{"formula": "SiO2 on the polar faces of GaN", "case": "Ga atom (bonded to 4 N at 1.83 to 1.94 Å; 1.8 Å from the defect's centre; 1.6 Å into the GaN from the interface at the N face (000-1) of GaN) at an N dangling bond (backed by three Ga) (charge -1; 1.0 Å into the GaN from the interface at the N face (000-1) of GaN) in a stack", "xc": "r2SCAN ΔSCF on HSE06 geometries", "remark": "atoms' shifts narrowly missed their lab check; one small model of the interface", "Ga 2p core-level shift (CLS) from the mean binding energy inside the GaN in the absence of the defect [eV]": -1.13}
{"formula": "diamond-cubic Ge", "case": "lithium–aluminum defect pair (Li(i)–Al(Ge)), at the measured lattice, charge 0, C3v symmetry, local vibrational mode: the 2nd highest of 4, 2-fold degenerate", "xc": "PBEsol", "harmonic wavenumber for a supercell of 64 lattice sites with single-k-point sampling [1/cm]": 353}
{"formula": "an uncharged 180° domain wall in an SnS-type monolayer of SnGeTe2 (Ge and Te above, Sn and Te below)", "case": "started on a row with a lower metal, two walls per 10 cells", "xc": "LDA", "remark": "not checked against measurements; the wall may be at a saddle, and functionals differ widely", "σDW (negative if stripe domains are more stable) [meV/Å]": 19.45, "domain wall thickness from the maximum gradient between adjacent rows [angstrom]": 11.0, "maximum polar displacement within a domain as a fraction of the single-domain value": 0.93}
{"formula": "Ru", "sg": "P63/mmc", "case": "random substitution of ruthenium by copper, 6.2 defects per 100 lattice sites, static lattice, directionally averaged", "xc": "PBEsol + Kubo-Greenwood", "residual resistivity ρ0 [uOhm cm]": 26.6, "specific residual resistivity of the defects ρ0/c [μΩ cm per % of sites]": 4.3}
{"formula": "Pt2Al3", "sg": "P-3m1", "case": "free-standing 0.85 nm thick (01-12) film, 12 atomic layers", "xc": "r2SCAN", "remark": "not checked against measurements", "formation energy per atom relative to the parent bulk crystal at 0 K [eV per atom]": 0.393, "excess energy per unit nominal surface area at 0 K [J m-2]": 1.67}
{"formula": "Pb-doped InAs (F-43m, 6.25% of In sites substituted, 1.1×10²¹ cm⁻³)", "case": "periodic array of neutral dopants, at the undoped r2SCAN+rVV10 lattice, no spin-orbit coupling", "xc": "HSE06 on r2SCAN geometries", "remark": "not checked against measurements; its carriers are neither clearly free nor bound", "VBM energy of the doped crystal relative to the pristine VBM, after alignment at the host cores [eV]": -0.020, "VBM spectral weight [%]": 99, "percentage contribution of lead to the valence band maximum (VBM) [%]": 1.4, "CBM energy of the doped crystal relative to the pristine CBM, after alignment at the host cores [eV]": -0.270, "spectral weight retained by the conduction band edge [%]": 87, "fraction of the conduction band edge state on lead [%]": 7.3}
{"formula": "perovskite SrHfO3 with 1 W for Hf and 1 Sr vacancy in 8 formula units", "case": "lowest arrangement found, stress-free, space group P1, pseudocubic axes a ≤ b ≤ c", "xc": "PBEsol", "remark": "not checked against measurements", "lattice parameter a [angstrom]": 4.041, "b [angstrom]": 4.049, "c [angstrom]": 4.064, "volume per formula unit [Å³]": 66.49, "average bond angle at anions shared by neighboring octahedra [deg]": 159.8, "greatest deviation of any interaxial angle from 90° [deg]": 0.2}
{"formula": "t-phase Hf0.5Zr0.5O2 (space group P42/nmc) with 3.12 cation% Si and 3.12 cation% Ce", "case": "fully relaxed, single Hf15Zr15SiCeO64 SQS", "xc": "HSE06 on r2SCAN+rVV10 geometries", "remark": "not checked against measurements; the tetragonal cell is distorted, and is tetragonal only on average", "calculated band gap (counting any defect levels) [eV]": 4.0}
{"formula": "amorphous SnO2", "case": "reaction Sn-O + H2O → Sn-OH + H-O of one molecule with one Sn-O bond, at one 1.93 Å bond picked for a low transition state, with the attacked Sn bonded to 5 O, and the leaving O to 2 Sn at an angle of 128° to the bond", "xc": "r2SCAN+rVV10", "remark": "not checked against measurements; a learned potential made the glass; the search is unsure in glasses with a metal", "pre-reactive complex energy relative to the separated reactants (free molecule and empty glass) [eV]": -0.56}
{"formula": "β-Si3N4", "case": "sodium in an interstitial position (Na(i)), direction-averaged, q = +1, n_def = 1e20 cm⁻³, carrier-phonon scattering not included", "xc": "HSE06 (partly with r2SCAN force constants) + T-matrix and Boltzmann transport", "remark": "the same calculation in r2SCAN missed its lab check on dopants that give free carriers; the defect's scattering is probably a little low; this method makes the pure crystal's conductivity far too high; rough, as an atom is too loosely held to be harmonic", "increase in thermal resistivity at 300 K [m K/kW]": 1.8}
{"formula": "the reaction Mo(C6H6)2(g) + 2 SiH3CH3(g) → MoSi2(s) + 7 C2H2(g) + 5 H2(g)", "xc": "CCSD(T) with measured sublimation enthalpies and rev-vdW-DF2's formation energy of the solid", "reaction enthalpy at 298 K [eV]": 12.45}
{"formula": "bare Ir(111)", "case": "band of the symmetric C-H stretch of CH2 bonded to C and Zn (one mode per cell) at the reacting site before the step ZnEt* → Zn* + Et* (earlier: ZnEt2 dissociates at its bond to Et), 1.0 nm² cell", "xc": "r2SCAN+rVV10", "remark": "noisy force constants", "longitudinal Cartesian force constant between the bonded atoms [eV/Å²]": 29.6}